| formula | space group | system | theory | remark | result |
|---|---|---|---|---|---|
| unsupported ultrathin film of rutile-phase GeO₂ (P42/mnm) consisting of 6 cation planes parallel to (110) | - | unpassivated slab, 2×1 in-plane supercell, 2 Y in place of Ge and 1 missing O per 36 Å², dopants in the second cation plane | one-shot HSE06 on r2SCAN+rVV10 orbitals and geometries | not checked against measurements; the k-mesh can miss a band edge | ionisation energy (face near the dopants) 8.58 eV; ionisation energy (far face) 9.04 eV; electron affinity (face near the dopants) 5.43 eV; electron affinity (far face) 5.89 eV; calculated band gap (counting any surface states) 3.15 eV |
| MgO | Fm-3m | Al on Mg's site next to B on Mg's site, charge +1, Cs symmetry, local vibrational mode: the 2nd highest of 3 | DFT-r2SCAN | - | share of the mode's kinetic energy (on the defect's B) 0.57; share of the mode's kinetic energy (on an O 1.55 Å from the defect's B, the higher in share of 2 such) 0.09; share of the mode's kinetic energy (on an O 1.55 Å from the defect's B, the lower in share of 2 such) 0.05; share of the mode's kinetic energy (on an O 1.54 Å from the defect's B) 0.05; share of the mode's kinetic energy (on a Mg 2.54 Å from the defect's B) 0.02; angle of the motion from a ⟨111⟩ direction (for the defect's B) 19 degrees |
| gas-phase dissociative ionization e⁻ + Hf(OMe)4(py) → Hf(OMe)4⁺ + pyridine + 2 e⁻ | - | py: pyridine | B2GP-PLYP-D3(BJ)//ωB97X-D3(BJ) | not checked against measurements | thermochemical threshold energy at 0 K 9.89 eV |
| Pd2Si | P-62m | neutral Pd vacancy, rich limits set by the pure elements or spontaneous vacancies, ignoring other compounds | PBEsol on r2SCAN geometries | not checked against measurements | formation energy (Pd-rich) 1.71 eV; formation energy (Si-rich) 0.57 eV |
| amorphous Ga-Zn oxide (Ga:Zn = 2:1) | - | Ga atom (bonded to 4 O; 3.24 Å from the defect) at an O vacancy holding one H (charge +1; as H on metal; the missing O was bonded to 2 Ga and 1 Zn; nearest metals Zn at 1.9 Å, Ga at 2.0 Å, Ga at 2.5 Å, Ga at 3.1 Å and Ga at 3.2 Å) | DFT-r2SCAN | such values missed their lab check; a learned potential made the glass | quadrupole coupling C_Q of ⁷¹Ga 14.6 MHz; field-gradient asymmetry η 0.76 |
| clean (111) surface of copper | - | surface Cu atom (bonded to 9 Cu, and to Ge of the adsorbate; level with the adsorbate-free surface's top heavy atom) beside intact adsorbed Ge(OMe)4, coverage = 1.14/nm2 | r2SCAN on r2SCAN+rVV10 geometries | at best metastable, as a reacted form is lower | Bader charge of Cu (ground state) -0.08 e; Bader charge of Cu (with the core hole, counting its charge) 0.43 e |
| bare (010) surface of NiSi (space group Pnma, b < a and b < c) | - | Si atom (bonded to 4 O) of intact adsorbed Si(OEt)4, coverage = 0.44/nm2 | r2SCAN ΔSCF on r2SCAN+rVV10 geometries | its lab check passed, but had no case like this; the thin slab distorts; the surface is metastable, as it has a lower form | core-level Si 2p3/2 binding energy (from the Fermi level, calibrated to one measured line) 103.90 eV; core-level Si 2p3/2 binding-energy shift (relative to the substrate's own line) 4.34 eV; initial-state part of the Si 2p3/2 shift (relative to the substrate's own line) 2.30 eV; final-state (screening) part of the Si 2p3/2 shift (relative to the substrate's own line) 2.04 eV |
| 6-layer MoS₂ stacked AbA BcB CaC BcB CaC BcB from bottom to top | - | stacking listed bottom to top, anions in uppercase | r2SCAN+rVV10 | not checked against measurements | interlayer binding energy (per interface) 22.18 meV/Å² |
| W_3 on clean InP(110) | - | lowest energy found, reactions with the surface allowed | rev-vdW-DF2 | the same calculation in r2SCAN+rVV10 missed its lab check; may include a change of the surface itself; an atom lies within the surface; the lowest form lies wholly beneath the top layer; it reacts with the surface, and a lower structure may well be missing | energy per atom relative to the bulk metal 1.50 eV |
| gas-phase reaction MoBr₄ + H₂O₂ → Mo(OOH)Br₃ + HBr | - | - | transition-state theory with Eckart tunneling on ωB97M-V//ωB97X-D3(BJ) | this method missed its lab check on rates | log10 of the reaction probability per collision (100 °C, high-pressure limit) -6.5; log10 of the reaction probability per collision (200 °C, high-pressure limit) -6.2; log10 of the reaction probability per collision (300 °C, high-pressure limit) -5.9; log10 of the reaction probability per collision (400 °C, high-pressure limit) -5.6 |
| HZO (HfZrO₄) | Pc, monoclinic | C_{O}-La_{Zr} pair, polar orthorhombic phase, alternating Hf and Zr (001) planes, +1 charge state, 4-fold coordinated O site, C1 symmetry | PBEsol at r2SCAN's lattice | the structure may be metastable in r2SCAN | mean distance from C to 2 O neighbours (for the defect's C) 1.491 Å |
| lithium and niobium co-doped GaN, rocksalt phase, at 16.7% and 16.7% of the cation sites, respectively | - | fully relaxed, single Ga₃₂Li₈Nb₈N₄₈ SQS | HSE06 on r2SCAN+rVV10 geometries | this method missed its lab check | calculated band gap (counting any defect levels) 2.20 eV |
| amorphous MgSiO3 | - | one He atom, at one cell's bottleneck, in a ring of 2 Mg, 3 Si and 5 O atoms, centred 1.82 Å from the nearest atom of the undisturbed glass, closest contact He to Mg 1.88 Å | rev-vdW-DF2 on r2SCAN+rVV10 geometries | not checked against measurements; a learned potential made the glass | barrier to permeation (highest point of the easiest path through the glass, relative to the free gas) 0.87 eV; barrier to diffusion (highest point of the easiest path through the glass, relative to the lowest site) 0.89 eV |
| nitrided SiO₂/4H-SiC(112̄0) | - | O atom (bonded to 2 Si at 1.64 Å with an angle of 122°; 6.2 Å from the defect's centre; 3.8 Å into the amorphous SiO2 from the interface) at interstitial H (charge +1; 0.1 Å into the amorphous SiO2 from the interface) in a stack | HSE06 ΔSCF | atoms' shifts narrowly missed their lab check; one small model of the interface | core-level O 1s binding-energy shift (relative to the same atom without the defect) 0.35 eV |
| atomic Cl adsorbed on Ru/Si-terminated CsCl-type RuSi(110) precovered with 12.3 O per nm² | - | 0.97 nm² cell | optB88-vdW//rev-vdW-DF2 | the same calculation in rev-vdW-DF2 missed its lab check on clean surfaces; the surface itself rearranges; the layer rearranges into a higher form than its reference, and a lower one may exist; an adsorbed state may be short-lived; the layer has a lower arrangement that the search missed; the search may have missed a lower arrangement of the layer; may include a further rebuilding of the surface | adsorption energy (negative if bound) -3.22 eV |
| C | P63/mmc | graphitic structure, in shear on (10-10) along [-12-10], other stresses relaxed | r2SCAN+rVV10 | past the first instability in r2SCAN+rVV10 | strain energy (at 1.4% shear strain) 2.5 meV/atom; strain energy (at 3.5% shear strain) 15.3 meV/atom; strain energy (at 7% shear strain) 61.0 meV/atom; strain energy (at 10.5% shear strain) 136.5 meV/atom; strain energy (at 14% shear strain) 240.8 meV/atom; strain energy (at 17.5% shear strain) 372.2 meV/atom |